NiPt4Co3 (I4/mmm), neutral Ni_Co (next to 4 Ni and 8 Pt), 32-atom simulation cell, with respect to the elemental phases; MACE-MPA-0 (machine-learned potential); formation energy E_f -0.03 eV
AlZn3 (I4/mmm), neutral Zn_Al, 32-atom cell, Zn-rich growth conditions; SevenNet-l3i5 (machine-learned potential); formation energy E_f -0.02 eV
Zn8MoTa3 (P3m1), neutral V_Zn (site 3 of 4), 36-atom simulation cell, with respect to the elemental phases; HSE06 (remark: doubtful: it includes the strain energy of another functional's geometry); formation energy E_f 1.94 eV
Pb4S3Se (R-3m), neutral V_Pb (next to 6 S), 32-atom simulation cell, with respect to the elemental phases; rVV10 (remark: doubtful: it includes the strain energy of another functional's geometry); formation energy E_f 2.57 eV
SnGe7C2 (I-4m2), neutral V_Ge (site 2 of 4), 50-atom simulation cell, with respect to the elemental phases; r²SCAN; formation energy E_f 0.42 eV
Y8MgS4 (C2/m), neutral C_i, 26-atom simulation cell, with respect to the elemental phases; LDA (remark: doubtful: it includes the strain energy of another functional's geometry); formation energy E_f -0.88 eV
Zr2Hf2S3Se5 (P1), neutral V_S (site 2 of 3), 48-atom simulation cell, with respect to the elemental phases; r2SCAN+D3(BJ); formation energy E_f 3.97 eV
Al4GaAs2Sb3 (P1), neutral V_Sb (next to 4 Al), 40-atom simulation cell, with respect to the elemental phases; LDA (remark: doubtful: it includes the strain energy of another functional's geometry); formation energy E_f 3.70 eV
Al4Ga3Ba (P4/mmm), neutral V_Ga (8-fold site), 32-atom simulation cell, with respect to the elemental phases; HSE06 (remark: doubtful: it includes the strain energy of another functional's geometry); formation energy E_f 0.51 eV
Zn2HgMg2Te5 (Imm2), neutral Hg_i, 30-atom simulation cell, with respect to the elemental phases; r²SCAN; formation energy E_f 1.48 eV
TiAuAl2 (P4/mmm), neutral Ti vacancy, 32-atom cell, from the pure elements; r2SCAN+SOC; formation energy E_f 1.95 eV
Zr2B (R3m), neutral V_Zr (site 2 of 4), 24-atom cell, Zr-rich growth conditions; PBEsol; formation energy E_f 4.09 eV
AlTi2LaO6 (Pmc2_1), neutral V_O (site 3 of 4), 40-atom simulation cell, with respect to the elemental phases; LDA (remark: doubtful: it includes the strain energy of another functional's geometry); formation energy E_f 6.55 eV
HfS2 (Fd-3m), neutral O_i, 24-atom cell, S-rich growth conditions; vdW-DF (remark: doubtful: it includes the strain energy of another functional's geometry); formation energy E_f -0.88 eV
Ga4Pt3Y (P4/mmm), neutral Y_Ga, 32-atom simulation cell, with respect to the elemental phases; MACE-MPA-0 (machine-learned potential); formation energy E_f -0.51 eV
BiIn2Ni6Sb (P-6m2), neutral C_i, 30-atom simulation cell, with respect to the elemental phases; r2SCAN+SOC (remark: doubtful: a reported test of magnetic order or of stability may not show what is said of it); formation energy E_f 0.46 eV
Al5PdRh4 (P4/mmm), neutral V_Pd, 40-atom simulation cell, with respect to the elemental phases; PBEsol; formation energy E_f 1.81 eV
Ni3PtCo2Fe2 (Pmm2), neutral V_Co (next to 2 Co, 4 Fe, 4 Ni and 2 Pt), 32-atom simulation cell, with respect to the elemental phases; PBEsol; formation energy E_f 1.84 eV
In3Sc4N7 (Imm2), neutral H_i, 28-atom simulation cell, with respect to the elemental phases; LDA (remark: doubtful: it includes the strain energy of another functional's geometry); formation energy E_f 0.92 eV
InMgCa (P31m), neutral Mg_In (next to 3 Ca and 6 Mg), 27-atom simulation cell, with respect to the elemental phases; PBEsol; formation energy E_f 1.00 eV
MoSi3C4 (Pmm2), neutral Si vacancy (site 2 of 2), 32-atom cell, from the pure elements; r²SCAN; formation energy E_f 5.53 eV
In2GaTe2Se (I4mm), neutral Se-on-Te antisite (next to 1 Ga and 5 In), 30-atom cell, from the pure elements; HSE06 (remark: doubtful: it includes the strain energy of another functional's geometry); formation energy E_f -0.28 eV
Sr3CaAl8 (P3m1), neutral N interstitial, 36-atom cell, from the pure elements; LAK (remark: doubtful: it includes the strain energy of another functional's geometry); formation energy E_f -0.81 eV
MoNbSeTe3 (P3m1), neutral F_i, 24-atom simulation cell, with respect to the elemental phases; r2SCAN+rVV10; formation energy E_f -2.49 eV
ScIn6AlN8 (C2/m), neutral In vacancy (site 2 of 3), 32-atom cell, from the pure elements; r²SCAN; formation energy E_f 4.74 eV
CuRbCl3 (C2/c), neutral V_Rb, 40-atom simulation cell, with respect to the elemental phases; PBEsol; formation energy E_f 4.40 eV
Ga3Ti10As3 (P-62m), neutral Ti_i, 48-atom simulation cell, with respect to the elemental phases; r²SCAN; formation energy E_f 2.72 eV
KH3Cu2Se2O10 (C2/m), neutral V_Cu, 36-atom simulation cell, with respect to the elemental phases; OFR2 (remark: doubtful: it includes the strain energy of another functional's geometry); formation energy E_f 2.79 eV
Ba3Zn4Si4 (Immm), neutral Si-on-Zn antisite (4-fold site), 33-atom cell, from the pure elements; AM05 (remark: doubtful: it includes the strain energy of another functional's geometry); formation energy E_f 0.19 eV
Ba2AlTe4 (P21/m), neutral Al vacancy, 28-atom cell, from the pure elements; PET-MAD-S 1.6 (machine-learned potential); formation energy E_f 3.11 eV
Zn2Pd5Mg (I4/mmm), neutral Zn_Mg, 32-atom simulation cell, with respect to the elemental phases; r²SCAN; formation energy E_f 0.62 eV
GaSr3O (Pm-3m), neutral N_i, 40-atom simulation cell, with respect to the elemental phases; r²SCAN (remark: doubtful); formation energy E_f -0.40 eV